Calculated properties

In6PAs3Sb2 [P3m1, #156] was studied in MACE-MPA-0 (machine-learned potential), where its average volume per atom equals 24.8 Å3/atom.

Within r2SCAN+D3(BJ)-ATM, ordered Ba0.5Ca0.5TiO3 [P4/mmm, #123] (under +3.6% shear between [110] and [001]) (remark: doubtful) is found to have a reciprocal of the direction-averaged inverse hole effective mass of 1.234 m_0.

Ba4PbSn5O15 [P4/mmm, #123] (+2% (001) biaxial strain, out-of-plane dimension fixed) was studied in DFT (PBE), where its mean nearest-neighbour distance equals 2.281 Å, its shortest Sn–neighbor distance in the first coordination shell equals 2.047 Å and its longest Sn–X distance (X = first-shell neighbor) equals 2.130 Å.

ZrTa2Fe [P4/mmm, #123] was studied in DFT (PBE), where its average DOS within approximately ±0.2 eV of the Fermi level equals 0.884 states/eV per atom, its average electron speed at the Fermi level equals 3.600 10⁵ m/s, its DOS spin polarization near EF equals 3.26 % and its max. atomic spin moment ms equals 0.910 μ_B.